Computed values

Compound & Space group & Case & Functional & Remark & Donor level below the CBM (HSE06) [eV] & HSE06 trap depth of the deepest defect level, relative to the nearest band edge [eV] \\
\hline
ordered In$_{0.5}$Ga$_{0.5}$N & I$\bar{4}$2d, no. 122 & tellurium on the nitrogen site (TeN) & a hydrogen-like model (on r2SCAN's band mass) & a hydrogen-like estimate & 0.01 & 0.01 \\